DFT results

Compound, System, Method, Remark, "E_seg at the most stable segregation site, relative to an interstitial site in bulk Mo (negative if bound) [eV]"
N at the Σ13 (510)[001] symmetric tilt grain boundary in bcc Mo, one solute atom per 0.76 nm², RPBE, the same calculation in r2SCAN missed its lab check, -1.79